DFT results

We ran DFT (PBE) on Co2 Ni1 Ru1 Si8 in Pmm2 (remark: doubtful: the cell and its end members may not have kept one structure) and found that its energy of mixing ΔE_mix (reference states: CoNiSi4 and CoRuSi4, both in space group Pmmn) is 12.83 meV/atom.